Simulation summary

* Y2IrPt3Al4 (P-4m2, #115), substitutional indium on the aluminum site (In_{Al}) (site 1 of 3), 1 in 16: BEEF-vdW density of states within about 0.4 eV of the Fermi energy 0.545 states/eV per atom
* Hf2TiSnTe5S3 (Pm, #6): SOGGA density of states within about 0.4 eV of the Fermi energy 0.357 states/eV per atom
* Sc4SiAsS2 (P2/m, #10), substitutional tin on the arsenic site (Sn_{As}), 1 in 4: LDA (remark: doubtful: the average over energy may be far from the value at the Fermi level itself, and can even change the other way) density of states within about 0.4 eV of the Fermi energy 0.304 states/eV per atom
* TiMn2Al (P4/mmm, #123), neutral missing aluminum atom (V_{Al}), 32-atom cell: r²SCAN (remark: doubtful) density of states within about 0.4 eV of the Fermi energy 0.624 states/eV per atom, spin polarization P close to the Fermi level -34.49 %, M_tot per cell 29.92 μ_B, largest on-site spin moment 2.813 μ_B
* Ta2W3C5 (P-6m2, #187), neutral missing tungsten atom (V_{W}) (site 2 of 2), 40-atom cell: r2SCAN+rVV10 density of states within about 0.4 eV of the Fermi energy 0.411 states/eV per atom
* Hf2Pt2Se5Te3 (Pm, #6), neutral missing platinum atom (V_{Pt}) (next to 3 Se and 3 Te), 24-atom cell: GGA-PBEsol density of states within about 0.4 eV of the Fermi energy 0.267 states/eV per atom
* MgZnAl (P31m, #157): GGA-PBEsol density of states within about 0.4 eV of the Fermi energy 0.337 states/eV per atom
* D022 TaAl3, substitutional titanium on the aluminum site (Ti_{Al}) (site 1 of 2), 2.08% Ti: GGA-PBEsol density of states within about 0.4 eV of the Fermi energy 0.231 states/eV per atom
* ZrPt7Ge2 (Fmmm, #69), substitutional iron on the platinum site (Fe_{Pt}) (10-fold site), 1 in 21: r2SCAN+rVV10 density of states within about 0.4 eV of the Fermi energy 0.302 states/eV per atom, spin polarization P close to the Fermi level -7.99 %, M_tot per cell 2.393 μ_B, largest on-site spin moment 2.839 μ_B
* Ga2NAs (R3m, #160), substitutional sulfur on the nitrogen site (S_{N}), 1 in 7: rSCAN density of states within about 0.4 eV of the Fermi energy 0.099 states/eV per atom
* YCuSi (P6_3/mmc, #194), substitutional scandium on the yttrium site (Sc_{Y}), 1 in 8: r2SCAN+SOC density of states within about 0.4 eV of the Fermi energy 0.411 states/eV per atom
* Ta6MoC7 (C2/m): rev-vdW-DF2 density of states within about 0.4 eV of the Fermi energy 0.334 states/eV per atom